First-principles data

Q: What does r2SCAN give for a neutral aluminum monovacancy (site 2 of 2) in In<sub>3</sub>GaAl<sub>2</sub>As<sub>6</sub> (indium gallium aluminum arsenide) (P3m1, no. 156) (36-atom cell, from the pure elements) (remark: doubtful)?
A: The defect formation enthalpy ΔH<sub>f</sub> is 3.71 eV.